Relaxed structures from a DFT study of the etch step (*NH)Si(CH3)3 + HF(g) + H2O(g) → *NH2 + H2O(g) + SiF(CH3)3(g) (HF breaking the last Si-N back bond, with H2O as the proton's relay) on α-cristobalite SiO2(101) with 4.9 single silanols per nm²

They can include metastable forms, forms that only their symmetry keeps from distorting, and reference structures, such as a clean host or a free molecule. Many lattices were held, and may come from another functional. Learned potentials proposed many of the starting structures, and made any amorphous part.

A slab (3 C, 1 F, 28 H, 1 N, 64 O and 33 Si atoms), relaxed in r2SCAN+rVV10 with the first 40 atoms held:
130
Lattice="12.8567 0 0 -2.0524 12.6918 0 0 0 27.5" pbc="T T F"
H 7.08 2.814 6
H 3.353 5.987 6
H -0.375 9.16 6
H 8.755 12.333 6
H 1.73 0.184 6.474
H 10.859 3.357 6.474
H 7.132 6.53 6.474
H 3.405 9.703 6.474
O 5.86 1.102 7.332
O 2.133 4.275 7.332
O 11.262 7.448 7.332
O 7.535 10.621 7.332
Si 6.589 2.542 7.355
Si 2.862 5.715 7.355
Si -0.866 8.888 7.355
Si 8.264 12.061 7.355
Si 2.254 0.295 7.843
O 9.267 0.518 7.773
Si 11.383 3.467 7.843
O 5.539 3.691 7.773
Si 7.656 6.64 7.843
O 1.812 6.864 7.773
Si 3.929 9.813 7.843
O 10.941 10.037 7.773
O 0 2.816 7.898
O 9.129 5.989 7.898
O 5.402 9.162 7.898
O 1.675 12.335 7.898
Si 5.232 0.017 8.345
O 2.383 1.84 8.29
Si 1.505 3.19 8.345
O 11.512 5.013 8.29
Si 10.634 6.363 8.345
O 7.785 8.186 8.29
Si 6.907 9.536 8.345
O 4.058 11.358 8.29
O 7.806 2.577 8.414
O 4.078 5.75 8.414
O 0.351 8.923 8.414
O 9.481 12.096 8.414
Si 9.109 1.723 8.841
Si 10.774 11.239 8.845
O 10.408 2.68 8.864
Si 5.376 4.891 8.858
O 6.681 5.844 8.866
Si 1.648 8.068 8.858
O 2.958 9.015 8.867
O -0.772 12.186 8.867
O 5.313 0.613 9.847
O 1.548 3.826 9.825
O 10.646 6.995 9.83
O 6.935 10.153 9.836
O 8.938 1.13 10.329
O 10.504 10.669 10.329
O 5.167 4.32 10.358
O 1.424 7.54 10.371
O 0.103 2.119 11.201
O 1.808 11.581 11.186
Si 4.648 0.302 11.282
Si 0.892 3.534 11.264
O 9.197 5.332 11.257
Si 10 6.739 11.285
O 5.566 8.424 11.268
Si 6.314 9.861 11.293
O 3.615 1.501 11.606
O -0.128 4.728 11.626
O 8.995 7.946 11.655
O 5.267 11.04 11.66
Si 11.068 10.845 11.832
Si 9.426 1.357 11.851
Si 5.647 4.472 11.901
Si 1.916 7.685 11.91
O -0.326 10.178 11.906
O 10.889 0.727 12.117
O 7.132 3.867 12.089
O 3.396 7.062 12.055
O 9.538 2.917 12.239
O -1.628 12.404 12.237
Si 12.444 1.088 12.347
Si 1.17 10.608 12.32
O 2.057 3.501 12.386
Si 8.666 4.274 12.369
O 5.73 6.021 12.352
O 11.177 6.723 12.39
Si 4.934 7.427 12.382
O 2.017 9.229 12.405
O 7.475 9.91 12.416
O 5.763 0.262 12.467
Si 3.369 2.622 12.749
O 8.354 0.587 12.779
O 4.631 3.63 12.842
Si -0.371 5.854 12.766
Si 8.813 9.079 12.805
O 10.069 10.091 12.847
Si 5.105 12.188 12.793
O 0.9 6.852 12.852
O 1.177 11.444 13.714
O -0.193 1.779 13.81
O 5.137 8.186 13.802
O 8.803 4.908 13.858
H 3.186 0.893 14.118
H 0.715 1.746 14.148
O 3.04 1.852 14.15
O -0.711 5.132 14.184
H 9.698 5.079 14.181
H 5.36 10.447 14.217
H -0.431 4.215 14.286
O 8.693 8.44 14.286
H 8.039 7.744 14.412
N 5.128 11.437 14.353
H 8.225 12.246 14.4
H 4.504 8.011 14.528
H 1.696 11.087 14.466
H 8.056 1.84 15.063
H 3.714 11.024 15.114
H 8.184 10.803 15.422
C 7.921 11.866 15.378
O 2.891 10.621 15.579
F 3.318 8.162 15.715
H 3.103 9.111 15.684
Si 6.106 12.116 15.687
C 7.674 1.212 15.872
H 6.585 1.333 15.9
H 8.514 12.385 16.138
H 2.849 11.018 16.456
H 8.069 1.608 16.812
H 5.563 10.091 17.046
C 5.632 11.168 17.232
H 4.686 11.502 17.672
H 6.401 11.313 17.998

A slab (3 C, 1 F, 28 H, 1 N, 64 O and 33 Si atoms), relaxed in r2SCAN+rVV10 with the first 40 atoms held:
130
Lattice="12.8567 0 0 -2.0524 12.6918 0 0 0 27.5" pbc="T T F"
H 7.08 2.814 6
H 3.353 5.987 6
H -0.375 9.16 6
H 8.755 12.333 6
H 1.73 0.184 6.474
H 10.859 3.357 6.474
H 7.132 6.53 6.474
H 3.405 9.703 6.474
O 5.86 1.102 7.332
O 2.133 4.275 7.332
O 11.262 7.448 7.332
O 7.535 10.621 7.332
Si 6.589 2.542 7.355
Si 2.862 5.715 7.355
Si -0.866 8.888 7.355
Si 8.264 12.061 7.355
Si 2.254 0.295 7.843
O 9.267 0.518 7.773
Si 11.383 3.467 7.843
O 5.539 3.691 7.773
Si 7.656 6.64 7.843
O 1.812 6.864 7.773
Si 3.929 9.813 7.843
O 10.941 10.037 7.773
O 0 2.816 7.898
O 9.129 5.989 7.898
O 5.402 9.162 7.898
O 1.675 12.335 7.898
Si 5.232 0.017 8.345
O 2.383 1.84 8.29
Si 1.505 3.19 8.345
O 11.512 5.013 8.29
Si 10.634 6.363 8.345
O 7.785 8.186 8.29
Si 6.907 9.536 8.345
O 4.058 11.358 8.29
O 7.806 2.577 8.414
O 4.078 5.75 8.414
O 0.351 8.923 8.414
O 9.481 12.096 8.414
Si 9.109 1.722 8.844
Si 5.375 4.884 8.849
Si 10.777 11.239 8.849
O 10.408 2.679 8.864
O 6.676 5.846 8.867
Si 1.655 8.07 8.858
O 2.956 9.025 8.866
O -0.771 12.187 8.868
O 5.279 0.659 9.818
O 1.55 3.841 9.819
O 10.662 6.993 9.829
O 6.855 10.173 9.839
O 8.948 1.127 10.335
O 5.164 4.227 10.308
O 10.539 10.668 10.34
O 1.5 7.55 10.388
O 0.15 2.136 11.224
O 1.846 11.634 11.243
Si 4.631 0.391 11.26
Si 0.905 3.57 11.267
O 9.197 5.364 11.277
Si 10.008 6.764 11.287
Si 6.294 9.939 11.339
O 5.51 8.521 11.37
O 3.56 1.555 11.582
O -0.126 4.759 11.616
O 9.019 7.99 11.62
Si 9.477 1.377 11.843
Si 5.69 4.424 11.827
Si 11.093 10.846 11.848
O 5.28 11.118 11.811
Si 1.966 7.692 11.933
O -0.287 10.195 11.949
O 7.166 3.801 12.021
O 10.935 0.733 12.094
O 5.81 5.999 12.123
O 9.606 2.944 12.191
O 3.447 7.114 12.201
O -1.595 12.406 12.245
O 5.796 0.466 12.372
Si 12.482 1.095 12.356
O 2.073 3.586 12.387
Si 8.679 4.263 12.352
O 11.188 6.75 12.393
Si 5.035 7.374 12.42
O 2.049 9.254 12.435
O 7.523 9.981 12.379
Si 1.201 10.65 12.353
Si 3.37 2.681 12.736
O 8.429 0.635 12.819
O 4.661 3.653 12.815
Si -0.36 5.88 12.766
O 0.915 6.879 12.849
Si 8.818 9.1 12.791
Si 5.081 12.364 12.838
O 10.107 10.077 12.864
O 1.312 11.479 13.748
O -0.171 1.775 13.825
O 8.734 4.842 13.862
O 5.46 7.771 13.93
H 3.107 9.383 13.969
O 3.039 1.924 14.141
H 3.238 0.976 14.157
H 0.732 1.753 14.174
H 9.584 5.128 14.216
O -0.674 5.164 14.188
O 8.615 8.415 14.238
H -0.41 4.243 14.295
H 7.765 7.973 14.373
H 4.852 8.347 14.436
N 4.776 11.918 14.472
H 7.939 11.945 14.516
H 1.225 11.033 14.618
H 4.13 10.36 14.658
H 3.848 12.279 14.702
O 3.602 9.506 14.804
H 8.392 1.931 15.251
H 7.52 10.465 15.388
C 7.539 11.556 15.456
H 2.468 9.913 15.706
Si 5.868 12.26 15.847
C 7.988 1.409 16.124
F 1.647 10.304 16.078
H 8.246 11.823 16.247
H 6.996 1.827 16.323
H 8.623 1.656 16.981
H 5.085 10.319 17.191
C 5.087 11.407 17.308
H 4.05 11.725 17.457
H 5.635 11.637 18.227

A slab (3 C, 1 F, 28 H, 1 N, 64 O and 33 Si atoms), relaxed in r2SCAN+rVV10 with the first 40 atoms held:
130
Lattice="12.8567 0 0 -2.0524 12.6918 0 0 0 27.5" pbc="T T F"
H 7.08 2.814 6
H 3.353 5.987 6
H -0.375 9.16 6
H 8.755 12.333 6
H 1.73 0.184 6.474
H 10.859 3.357 6.474
H 7.132 6.53 6.474
H 3.405 9.703 6.474
O 5.86 1.102 7.332
O 2.133 4.275 7.332
O 11.262 7.448 7.332
O 7.535 10.621 7.332
Si 6.589 2.542 7.355
Si 2.862 5.715 7.355
Si -0.866 8.888 7.355
Si 8.264 12.061 7.355
Si 2.254 0.295 7.843
O 9.267 0.518 7.773
Si 11.383 3.467 7.843
O 5.539 3.691 7.773
Si 7.656 6.64 7.843
O 1.812 6.864 7.773
Si 3.929 9.813 7.843
O 10.941 10.037 7.773
O 0 2.816 7.898
O 9.129 5.989 7.898
O 5.402 9.162 7.898
O 1.675 12.335 7.898
Si 5.232 0.017 8.345
O 2.383 1.84 8.29
Si 1.505 3.19 8.345
O 11.512 5.013 8.29
Si 10.634 6.363 8.345
O 7.785 8.186 8.29
Si 6.907 9.536 8.345
O 4.058 11.358 8.29
O 7.806 2.577 8.414
O 4.078 5.75 8.414
O 0.351 8.923 8.414
O 9.481 12.096 8.414
Si 1.644 8.064 8.843
Si 9.106 1.72 8.852
O 10.409 2.676 8.865
Si 5.378 4.891 8.855
O 6.679 5.85 8.866
O 2.954 9.012 8.871
Si 10.787 11.238 8.858
O -0.772 12.199 8.864
O 5.246 0.673 9.813
O 1.549 3.846 9.815
O 10.669 7.006 9.821
O 6.876 10.149 9.848
O 8.924 1.144 10.349
O 1.367 7.467 10.316
O 5.197 4.312 10.354
O 10.655 10.667 10.367
O 0.127 2.134 11.194
Si 0.879 3.566 11.249
O 9.212 5.348 11.236
Si 4.638 0.405 11.275
Si 10.011 6.759 11.268
Si 6.297 9.924 11.343
O 1.884 11.634 11.289
O 5.532 8.495 11.393
O 3.556 1.553 11.632
O -0.168 4.744 11.591
O 9.01 7.973 11.61
Si 1.928 7.606 11.821
O 5.268 11.103 11.757
Si 9.435 1.362 11.872
Si 5.684 4.49 11.891
O 3.401 6.955 11.892
Si -1.714 10.874 11.905
O 10.91 0.745 12.091
O 7.165 3.892 12.117
O 9.56 2.93 12.245
O 2.096 9.157 12.248
O -0.23 10.29 12.181
O 5.835 0.513 12.347
O 5.785 6.047 12.312
O -1.618 12.441 12.285
Si 12.451 1.124 12.351
O 2.04 3.593 12.377
Si 8.706 4.295 12.367
O 11.182 6.76 12.385
Si 4.882 7.383 12.372
O 7.513 9.972 12.407
Si 1.34 10.579 12.397
Si 3.345 2.713 12.746
Si -0.378 5.863 12.746
O 8.409 0.588 12.845
O 4.639 3.677 12.825
O 0.923 6.828 12.826
Si 8.819 9.089 12.776
O 10.1 10.08 12.846
Si 5.055 12.31 12.831
O -0.202 1.856 13.797
O 8.91 4.972 13.836
O 4.702 7.94 13.884
O 1.679 11.172 13.887
H 2.632 11.382 14.037
H 0.695 1.804 14.161
O 2.967 2.039 14.184
H 9.814 4.946 14.184
O -0.737 5.134 14.156
O 8.547 8.376 14.203
H -0.418 4.231 14.278
H 8.736 7.435 14.284
H 3.406 1.218 14.429
N 4.636 11.726 14.372
H 5.416 8.21 14.476
H 4.975 10.791 14.598
H 5.665 2.039 14.713
H 7.42 2.175 14.757
H 3.011 8.41 14.806
H 2.169 9.643 15.195
C 6.549 1.829 15.32
O 2.692 8.916 15.572
Si 6.708 0.043 15.835
H 4.069 9.276 16.037
H 7.109 12.689 16.106
H 6.473 2.449 16.219
F 5.033 9.428 16.17
H 2.246 12.329 16.362
C 6.251 12.47 16.75
C 3.199 12.253 16.897
H 6.338 11.437 17.093
H 3.293 11.226 17.263
H 8.367 0.434 17.624
H 5.187 0.215 17.772

A slab (17 H, 1 N, 63 O and 32 Si atoms), relaxed in r2SCAN+rVV10 with the first 40 atoms held:
113
Lattice="12.8567 0 0 -2.0524 12.6918 0 0 0 27.5" pbc="T T F"
H 7.08 2.814 6
H 3.353 5.987 6
H -0.375 9.16 6
H 8.755 12.333 6
H 1.73 0.184 6.474
H 10.859 3.357 6.474
H 7.132 6.53 6.474
H 3.405 9.703 6.474
O 5.86 1.102 7.332
O 2.133 4.275 7.332
O 11.262 7.448 7.332
O 7.535 10.621 7.332
Si 6.589 2.542 7.355
Si 2.862 5.715 7.355
Si -0.866 8.888 7.355
Si 8.264 12.061 7.355
Si 2.254 0.295 7.843
O 9.267 0.518 7.773
Si 11.383 3.467 7.843
O 5.539 3.691 7.773
Si 7.656 6.64 7.843
O 1.812 6.864 7.773
Si 3.929 9.813 7.843
O 10.941 10.037 7.773
O 0 2.816 7.898
O 9.129 5.989 7.898
O 5.402 9.162 7.898
O 1.675 12.335 7.898
Si 5.232 0.017 8.345
O 2.383 1.84 8.29
Si 1.505 3.19 8.345
O 11.512 5.013 8.29
Si 10.634 6.363 8.345
O 7.785 8.186 8.29
Si 6.907 9.536 8.345
O 4.058 11.358 8.29
O 7.806 2.577 8.414
O 4.078 5.75 8.414
O 0.351 8.923 8.414
O 9.481 12.096 8.414
Si 10.778 11.238 8.844
Si 9.106 1.72 8.853
O 10.409 2.676 8.865
Si 5.376 4.893 8.854
O 6.681 5.846 8.866
Si 1.649 8.065 8.85
O 2.954 9.02 8.868
O -0.772 12.189 8.868
O 5.277 0.636 9.834
O 1.517 3.833 9.826
O 10.679 7.003 9.821
O 6.935 10.158 9.837
O 1.431 7.493 10.344
O 10.554 10.644 10.329
O 8.926 1.151 10.354
O 5.17 4.324 10.352
O 9.235 5.33 11.243
Si 4.661 0.385 11.3
O 0.153 2.145 11.287
Si 0.901 3.581 11.296
Si 10.034 6.736 11.269
O 5.524 8.482 11.284
Si 6.3 9.903 11.296
O 1.809 11.665 11.288
O 3.637 1.584 11.641
O 9.003 7.936 11.602
O -0.13 4.764 11.673
O 5.289 11.107 11.659
Si -1.752 10.839 11.833
Si 9.451 1.348 11.876
Si 5.696 4.504 11.874
Si 1.966 7.661 11.862
O 7.172 3.871 12.032
O 3.43 7.005 12.007
O -0.291 10.166 11.985
O 10.921 0.709 12.068
O -1.601 12.393 12.223
O 9.566 2.909 12.278
O 5.817 6.062 12.295
O 2.098 9.223 12.277
Si 1.231 10.582 12.332
O 5.824 0.377 12.418
Si 12.461 1.075 12.377
O 2.099 3.605 12.381
Si 8.704 4.269 12.353
O 11.194 6.756 12.388
Si 4.944 7.424 12.373
O 7.473 9.88 12.419
Si 8.826 9.059 12.747
O 8.423 0.574 12.85
Si 3.399 2.729 12.764
Si -0.337 5.915 12.804
O 0.937 6.907 12.849
O 10.084 10.073 12.835
Si 5.119 12.241 12.816
O 4.683 3.707 12.852
O 8.943 4.879 13.844
O 1.361 11.292 13.803
O -0.257 1.661 13.88
O 4.973 8.068 13.861
H 8.656 5.784 14.02
H 5.668 8.695 14.088
H 0.627 1.897 14.188
O 3.042 2.027 14.191
O 8.652 8.264 14.163
H 3.43 1.158 14.344
O -0.518 5.31 14.291
N 5.033 11.495 14.335
H 11.516 4.837 14.458
H 0.981 10.816 14.547
H 4.213 10.949 14.561
H 9.12 8.602 14.93
H 5.364 11.999 15.145

A slab (3 C, 1 F, 28 H, 1 N, 64 O and 33 Si atoms), relaxed in r2SCAN+rVV10 with the first 40 atoms held:
130
Lattice="12.8567 0 0 -2.0524 12.6918 0 0 0 27.5" pbc="T T F"
H 7.08 2.814 6
H 3.353 5.987 6
H -0.375 9.16 6
H 8.755 12.333 6
H 1.73 0.184 6.474
H 10.859 3.357 6.474
H 7.132 6.53 6.474
H 3.405 9.703 6.474
O 5.86 1.102 7.332
O 2.133 4.275 7.332
O 11.262 7.448 7.332
O 7.535 10.621 7.332
Si 6.589 2.542 7.355
Si 2.862 5.715 7.355
Si -0.866 8.888 7.355
Si 8.264 12.061 7.355
Si 2.254 0.295 7.843
O 9.267 0.518 7.773
Si 11.383 3.467 7.843
O 5.539 3.691 7.773
Si 7.656 6.64 7.843
O 1.812 6.864 7.773
Si 3.929 9.813 7.843
O 10.941 10.037 7.773
O 0 2.816 7.898
O 9.129 5.989 7.898
O 5.402 9.162 7.898
O 1.675 12.335 7.898
Si 5.232 0.017 8.345
O 2.383 1.84 8.29
Si 1.505 3.19 8.345
O 11.512 5.013 8.29
Si 10.634 6.363 8.345
O 7.785 8.186 8.29
Si 6.907 9.536 8.345
O 4.058 11.358 8.29
O 7.806 2.577 8.414
O 4.078 5.75 8.414
O 0.351 8.923 8.414
O 9.481 12.096 8.414
Si 9.107 1.725 8.844
Si 1.646 8.063 8.848
O 10.411 2.675 8.867
Si 5.377 4.894 8.854
O 6.682 5.847 8.865
O 2.954 9.016 8.87
Si 10.778 11.237 8.854
O -0.772 12.19 8.866
O 5.267 0.63 9.845
O 1.568 3.825 9.824
O 10.678 7.005 9.823
O 6.901 10.162 9.831
O 8.918 1.168 10.35
O 1.407 7.458 10.325
O 10.558 10.668 10.348
O 5.188 4.328 10.356
Si 4.652 0.353 11.313
O 0.199 2.105 11.251
Si 0.96 3.535 11.283
O 9.289 5.312 11.253
Si 10.072 6.733 11.289
Si 6.369 9.875 11.323
O 1.854 11.615 11.29
O 5.634 8.442 11.383
O -0.091 4.704 11.643
O 3.627 1.534 11.699
O 9.055 7.914 11.683
O 5.306 11.034 11.734
Si 9.496 1.352 11.847
Si 1.998 7.596 11.824
Si 5.731 4.484 11.875
O 3.476 6.954 11.882
O -0.24 10.161 11.924
Si -1.714 10.809 11.855
O 10.957 0.702 12.003
O 7.213 3.85 12.007
O 2.135 9.15 12.248
O 9.598 2.896 12.316
O 5.85 6.026 12.346
O 7.603 9.992 12.347
Si 1.277 10.522 12.343
O -1.586 12.364 12.291
O 5.853 0.368 12.415
Si 12.499 1.054 12.354
O 2.13 3.552 12.394
Si 8.734 4.265 12.358
O 11.262 6.722 12.382
Si 4.95 7.375 12.402
O 8.477 0.545 12.819
Si 3.445 2.703 12.816
O 4.738 3.667 12.848
Si -0.291 5.849 12.773
O 1.015 6.799 12.836
Si 8.856 9.067 12.811
Si 5.15 12.261 12.757
O 10.171 10.011 12.863
O 1.417 11.136 13.832
O -0.145 1.654 13.851
O 8.942 4.884 13.852
O 4.811 7.978 13.891
H -0.326 2.589 14.015
H 8.593 5.767 14.036
O -0.543 5.126 14.211
O 8.533 8.367 14.225
O 3.292 2.098 14.308
H 5.529 8.545 14.343
N 5.02 11.626 14.413
H 2.519 1.546 14.472
H 11.397 5.153 14.512
H 1.812 10.52 14.483
H 7.166 2.192 14.59
H 5.672 10.766 14.581
H 4.091 11.207 14.571
H 7.759 8.787 14.686
H 3.536 8.866 14.72
F 6.362 9.527 15.017
H 9.776 0.528 15.151
O 3.039 9.533 15.249
H 5.62 1.642 15.251
C 6.694 1.711 15.451
Si 7.437 0.061 15.834
C 9.281 0.053 16.001
H 7.597 11.718 16.081
H 3.099 9.237 16.162
H 6.827 2.379 16.309
H 9.58 0.59 16.905
H 3.471 11.856 17.13
C 4.556 11.907 17.265
H 4.944 10.891 17.38
H 4.748 12.449 18.195

A slab (3 C, 1 F, 28 H, 1 N, 64 O and 33 Si atoms), relaxed in r2SCAN+rVV10 with the first 40 atoms held:
130
Lattice="12.8567 0 0 -2.0524 12.6918 0 0 0 27.5" pbc="T T F"
H 7.08 2.814 6
H 3.353 5.987 6
H -0.375 9.16 6
H 8.755 12.333 6
H 1.73 0.184 6.474
H 10.859 3.357 6.474
H 7.132 6.53 6.474
H 3.405 9.703 6.474
O 5.86 1.102 7.332
O 2.133 4.275 7.332
O 11.262 7.448 7.332
O 7.535 10.621 7.332
Si 6.589 2.542 7.355
Si 2.862 5.715 7.355
Si -0.866 8.888 7.355
Si 8.264 12.061 7.355
Si 2.254 0.295 7.843
O 9.267 0.518 7.773
Si 11.383 3.467 7.843
O 5.539 3.691 7.773
Si 7.656 6.64 7.843
O 1.812 6.864 7.773
Si 3.929 9.813 7.843
O 10.941 10.037 7.773
O 0 2.816 7.898
O 9.129 5.989 7.898
O 5.402 9.162 7.898
O 1.675 12.335 7.898
Si 5.232 0.017 8.345
O 2.383 1.84 8.29
Si 1.505 3.19 8.345
O 11.512 5.013 8.29
Si 10.634 6.363 8.345
O 7.785 8.186 8.29
Si 6.907 9.536 8.345
O 4.058 11.358 8.29
O 7.806 2.577 8.414
O 4.078 5.75 8.414
O 0.351 8.923 8.414
O 9.481 12.096 8.414
Si 9.108 1.726 8.842
O 10.412 2.676 8.865
Si 5.376 4.892 8.859
O 6.682 5.843 8.865
Si 1.647 8.065 8.854
O 2.955 9.017 8.869
Si 10.774 11.238 8.851
O -0.77 12.184 8.868
O 5.313 0.615 9.849
O 1.566 3.821 9.825
O 10.69 6.992 9.826
O 6.893 10.147 9.838
O 8.925 1.168 10.345
O 1.41 7.503 10.349
O 10.502 10.693 10.345
O 5.172 4.324 10.36
O 0.2 2.068 11.223
O 9.27 5.3 11.24
O 1.891 11.558 11.238
Si 4.691 0.299 11.302
Si 0.948 3.505 11.274
Si 10.066 6.713 11.283
Si 6.378 9.845 11.336
O 5.668 8.398 11.402
O -0.106 4.663 11.649
O 3.636 1.462 11.668
O 9.06 7.907 11.657
Si 9.48 1.354 11.849
O -0.274 10.162 11.822
Si 11.104 10.806 11.841
O 5.309 10.994 11.761
Si 5.704 4.45 11.888
O 3.463 7.004 11.915
Si 1.974 7.609 11.864
O 10.945 0.708 12.024
O 7.196 3.837 12.005
O 9.584 2.897 12.322
Si 1.216 10.531 12.295
O -1.602 12.351 12.323
Si 12.489 1.049 12.354
O 2.126 3.506 12.38
Si 8.714 4.264 12.358
O 5.787 5.979 12.394
O 11.248 6.688 12.387
Si 4.95 7.372 12.447
O 2.047 9.152 12.37
O 7.621 9.977 12.35
O 5.832 0.282 12.462
O 8.45 0.546 12.797
Si 3.423 2.625 12.779
O 4.727 3.571 12.838
Si -0.31 5.81 12.776
O 0.997 6.758 12.835
Si 8.861 9.034 12.811
Si 5.162 12.209 12.804
O 10.177 9.984 12.866
O -0.126 1.699 13.832
O 8.914 4.899 13.843
O 1.252 11.175 13.794
O 4.833 7.988 13.922
H 1.035 12.106 13.929
H 12.423 2.601 13.994
H 8.578 5.789 14.023
O 3.156 1.898 14.214
O -0.561 5.064 14.202
O 8.555 8.299 14.206
H 5.564 8.531 14.38
H 2.246 1.963 14.53
N 5.144 11.597 14.456
H 7.109 2.146 14.587
H 11.409 5.176 14.566
H 5.835 10.768 14.583
H 7.786 8.727 14.688
H 4.254 11.071 14.711
H 3.536 9.086 14.851
H 2.364 10.109 14.916
H 9.866 0.683 15.006
F 6.474 9.475 15.029
O 3.223 9.888 15.308
H 5.657 1.514 15.377
C 6.737 1.653 15.49
Si 7.604 0.049 15.843
C 9.455 0.171 15.878
H 7.841 11.861 15.926
H 6.891 2.346 16.324
H 9.777 0.716 16.77
H 3.818 11.792 17.337
H 5.323 10.877 17.422
C 4.906 11.886 17.352
H 5.19 12.439 18.252

A slab (3 C, 1 F, 28 H, 1 N, 64 O and 33 Si atoms), relaxed in r2SCAN+rVV10 with the first 40 atoms held:
130
Lattice="12.8567 0 0 -2.0524 12.6918 0 0 0 27.5" pbc="T T F"
H 7.08 2.814 6
H 3.353 5.987 6
H -0.375 9.16 6
H 8.755 12.333 6
H 1.73 0.184 6.474
H 10.859 3.357 6.474
H 7.132 6.53 6.474
H 3.405 9.703 6.474
O 5.86 1.102 7.332
O 2.133 4.275 7.332
O 11.262 7.448 7.332
O 7.535 10.621 7.332
Si 6.589 2.542 7.355
Si 2.862 5.715 7.355
Si -0.866 8.888 7.355
Si 8.264 12.061 7.355
Si 2.254 0.295 7.843
O 9.267 0.518 7.773
Si 11.383 3.467 7.843
O 5.539 3.691 7.773
Si 7.656 6.64 7.843
O 1.812 6.864 7.773
Si 3.929 9.813 7.843
O 10.941 10.037 7.773
O 0 2.816 7.898
O 9.129 5.989 7.898
O 5.402 9.162 7.898
O 1.675 12.335 7.898
Si 5.232 0.017 8.345
O 2.383 1.84 8.29
Si 1.505 3.19 8.345
O 11.512 5.013 8.29
Si 10.634 6.363 8.345
O 7.785 8.186 8.29
Si 6.907 9.536 8.345
O 4.058 11.358 8.29
O 7.806 2.577 8.414
O 4.078 5.75 8.414
O 0.351 8.923 8.414
O 9.481 12.096 8.414
Si 9.108 1.725 8.842
O 10.412 2.676 8.867
Si 5.376 4.892 8.859
O 6.682 5.844 8.866
Si 1.647 8.064 8.854
O 2.955 9.017 8.869
Si 10.774 11.238 8.85
O -0.77 12.184 8.868
O 5.311 0.616 9.849
O 1.565 3.823 9.824
O 10.689 6.993 9.826
O 6.894 10.149 9.837
O 8.924 1.166 10.345
O 1.413 7.501 10.349
O 10.503 10.692 10.344
O 5.174 4.322 10.359
O 0.208 2.065 11.222
O 9.277 5.297 11.241
O 1.897 11.559 11.244
Si 4.695 0.302 11.304
Si 0.951 3.505 11.274
Si 10.069 6.712 11.285
Si 6.383 9.847 11.336
O 5.672 8.401 11.4
O 3.642 1.464 11.675
O -0.105 4.658 11.654
O 9.062 7.902 11.665
Si 9.485 1.348 11.848
O -0.27 10.159 11.815
Si -1.748 10.803 11.838
O 5.315 10.996 11.765
Si 5.71 4.451 11.886
O 3.469 7.003 11.915
Si 1.98 7.606 11.863
O 10.951 0.703 12.016
O 7.201 3.835 12.004
O 9.591 2.892 12.318
O 7.627 9.978 12.348
Si 1.219 10.527 12.294
O -1.595 12.348 12.322
Si 12.494 1.046 12.351
O 2.131 3.509 12.378
Si 8.721 4.259 12.356
O 5.797 5.981 12.387
O 11.254 6.688 12.385
Si 4.957 7.372 12.444
O 2.053 9.149 12.369
O 5.842 0.289 12.459
O 8.461 0.543 12.805
Si 3.429 2.631 12.781
O 4.733 3.577 12.84
Si -0.305 5.81 12.777
O 1.004 6.755 12.834
Si 8.865 9.036 12.813
Si 5.168 12.213 12.807
O 10.183 9.983 12.865
O -0.126 1.694 13.83
O 8.923 4.887 13.844
O 1.248 11.165 13.795
O 4.843 7.983 13.921
H 1.006 12.09 13.933
H 12.42 2.595 13.99
H 8.575 5.771 14.029
O 3.161 1.913 14.22
O -0.556 5.072 14.208
O 8.557 8.31 14.212
H 5.569 8.534 14.377
H 2.251 1.979 14.535
N 5.133 11.6 14.458
H 7.085 2.145 14.59
H 11.411 5.177 14.565
H 5.828 10.775 14.593
H 7.788 8.739 14.692
H 4.245 11.065 14.699
H 3.534 9.071 14.839
H 2.359 10.09 14.912
F 6.47 9.485 15.031
H 9.826 0.71 15.088
O 3.22 9.871 15.298
H 5.619 1.524 15.362
C 6.698 1.657 15.489
Si 7.552 0.051 15.857
C 9.401 0.177 15.941
H 7.793 11.868 15.977
H 6.844 2.35 16.324
H 9.698 0.706 16.851
H 3.723 11.799 17.305
C 4.81 11.892 17.35
H 5.224 10.883 17.438
H 5.07 12.449 18.255
